{"compound": "CuFeCm2O6", "space_group": "P21/c", "method": "r2SCAN+U", "mean Bader charge (Cu) [e]": 1.35, "mean Bader charge (Fe) [e]": 1.89, "mean Bader charge (Cm) [e]": 2.14, "mean Bader charge (O) [e]": -1.25}
{"compound": "monoclinic Y₆Sb₂AsSe₃", "space_group": "C2/m", "method": "r2SCAN+rVV10", "states at Fermi level with spin-orbit coupling [per eV per atom]": 0.34}
{"compound": "GdAl3C3", "space_group": "P63/mmc", "method": "hybrid DFT (HSE06)", "theoretical gap of one spin [eV]": 0.83}
{"compound": "tetragonal Nb₂Ir₂GaSb", "space_group": "I4̄2d", "method": "DFT (r2SCAN)", "nearest neighbours (Nb–Ir) [Å]": 2.59, "nearest neighbours (Ir–Ga) [Å]": 2.63, "nearest neighbours (Ir–Sb) [Å]": 2.66}
{"compound": "rhombohedral Zr₆CON₂", "space_group": "R3", "method": "DFT (r2SCAN)", "mean Bader charge (Zr) [e]": 1.27, "mean Bader charge (C) [e]": -2.25, "mean Bader charge (O) [e]": -1.49, "mean Bader charge (N) [e]": -1.93}
{"compound": "hexagonal Zr₃Ti", "space_group": "P6₃/mmc", "method": "DFT (r2SCAN)", "colour CIELAB (L*)": 84, "colour CIELAB (a*)": -2, "colour CIELAB (b*)": 3, "colour CIELAB (C*)": 3}
{"compound": "cubic Cr₃P", "space_group": "Pm3̄n", "method": "DFT (r2SCAN)", "nearest neighbours (Cr–Cr) [Å]": 2.21, "nearest neighbours (Cr–P) [Å]": 2.47}
{"compound": "orthorhombic CuRhIrS₄", "space_group": "Imma", "method": "DFT (r2SCAN)", "elastic constant (C11) [GPa]": 173, "elastic constant (C12) [GPa]": 91.8, "elastic constant (C13) [GPa]": 92.5, "elastic constant (C22) [GPa]": 200, "elastic constant (C23) [GPa]": 88.6, "elastic constant (C33) [GPa]": 186}
{"compound": "CsCaBiCl6", "space_group": "P312", "method": "r2SCAN+rVV10", "electron effective mass [m_e]": 1.40}
{"compound": "Th2Ni17-type Gd₂Ni₁₇", "method": "DFT (r2SCAN)", "formation energy [eV/atom]": -0.16}
{"compound": "monoclinic LaBeTiN₃", "space_group": "P2₁/m", "method": "DFT (r2SCAN)", "volume [Å³/atom]": 11.7}
{"compound": "orthorhombic LiAlS₃O₆Cl₄", "space_group": "Pnma", "method": "r2SCAN+rVV10", "electron density of states mass [m_e]": 14, "effective density of conduction states at 300 K [per cm³]": 1.2e+21, "distance to the next conduction band [eV]": 0.00, "hole mass [m_e]": 13, "hole density of states mass [m_e]": 12, "effective density of valence states at 300 K [per cm³]": 1e+21}